Computed values

With PBE, we obtain for a Pb substitutional on Sb (Pb_Sb) (next to 2 Se and 4 Te) in a sheet of ScBiSb₂Se₃Te₃ (substituted fraction x = 1/4) (remark: doubtful) a net spin moment of the cell of 0.384 μB and a largest spin moment on one atom of 0.030 μB.
With PBEsol, we obtain for the (110) facet of In₃PAs₂ [#20] (11.4 Å thin film) an ionization energy of 5.0 eV.
With r²SCAN, we obtain for the (111) facet of cuprite-type disilver oxide (5.4 Å thin film) a surface energy of 0.7 J/m².
Calculations on a Bi substitutional on Sn (Bi_Sn) in ZrSnS₂Se₂ [#156] (substituted fraction x = 1/4) with PBE+D3(BJ) yield a lattice constant a of 3.725 Å, a lattice constant c of 11.91 Å, a mean distance from the doped site to its 6 nearest neighbours of 2.732 Å and a change in volume per atom of 1.281 %.
With PBE, we obtain for zinc-blende BeS [F-43m] a formation energy of -1.1 eV per atom. As measured, it has a formation enthalpy of -56 kcal/mol (zincblende, 298.15 K, solution calorimetry).
With r2SCAN+D3(BJ)-ATM, we obtain for the (11-20) surface of RbO3Br [R3m] (6.1 Å film) an electron affinity of 2.0 eV.
Calculations on the (110) facet of germanium(IV) selenide (GeSe₂) [#122] (15.0 Å thin film) with LDA yield an electron affinity of 5.0 eV.
With LDA, we obtain for the (100) facet of Sn₂SeTe [#12] (21.3 Å thin film) a work function of 4.2 eV.
With PBE, we obtain for an Y substitutional on Cu (Y_Cu) in CuZnO₂ [#156] (11.1% Y substitution) a lattice constant a of 3.281 Å, a lattice constant c of 5.379 Å, a mean distance from the doped site to its 4 nearest neighbours of 2.200 Å and a change in volume per atom of 3.592 %.
Calculations on the (11-20) facet of ZrTiCS [#160] (10.0 Å thin film) with PBE yield a work function of 3.4 eV.
With PBE, we obtain for a neutral O vacancy in Si2N2O [Cmc21] (30-atom cell) a computed widest gap near the Fermi level of 4.391 eV and a computed gap between filled and empty levels of 4.391 eV.
Calculations on the (11-20) surface of FeCo5 [P-6m2] (4.9 Å film) with r²SCAN yield a computed band gap of 0.0 eV.
Calculations on a Fe substitutional on Mo (Fe_Mo) in molybdenite (moly disulfide) [#194] (substituted fraction x = 1/8) with rVV10 yield a lattice constant a of 3.215 Å, a lattice constant c of 12.35 Å, a mean distance from the doped site to its 6 nearest neighbours of 2.365 Å and a change in volume per atom of -0.565 %.
Calculations on the (110) facet of Heusler MnRh₂Sn (8.8 Å thin film) with PBEsol yield a mean distance to the nearest neighbour of 2.624 Å, a distance between the film's outermost nuclei of 6.960 Å and a shortest distance between two atoms of 2.549 Å.
Calculations on Cs₂InAlBr₄Cl₂ [#139] with HSE06@PBE yield a computed smallest direct gap of 3.350 eV.
Calculations on a Mn substitutional on Cd (Mn_Cd) in Cd₂SSe [#115] (12.5% Mn substitution) with PBEsol yield a lattice constant a of 4.185 Å, a lattice constant c of 5.918 Å, a mean distance from the doped site to its 4 nearest neighbours of 2.459 Å and a change in volume per atom of -2.125 %.